G0W0@ωB97X-D3(BJ)//ωB97X-D3(BJ) run on gaseous GaCl2(NHtBu), name: (tert-butylamido)dichlorogallium (remark: not checked against measurements) finished: binding energy of occupied level 2 (counted from the highest, with levels of like energy grouped) = 11.4 eV, binding energy of occupied level 3 (counted from the highest, with levels of like energy grouped) = 11.6 eV, binding energy of occupied level 4 (counted from the highest, with levels of like energy grouped) = 11.8 eV, binding energy of occupied level 5 (counted from the highest, with levels of like energy grouped) = 12.3 eV, binding energy of occupied level 6 (counted from the highest, with levels of like energy grouped) = 12.4 eV, binding energy of occupied level 7 (counted from the highest, with levels of like energy grouped) = 12.8 eV